Computed values

product complex of the gas-phase ligand exchange VOCl3 + Al(N(CH3)2)3 → VO(N(CH3)2)Cl2 + Al(N(CH3)2)2Cl, singlet by ωB97M-V//ωB97X-D3(BJ) (remark: not checked against measurements) → enthalpy at 298 K relative to the separated reactants -224.4 kJ/mol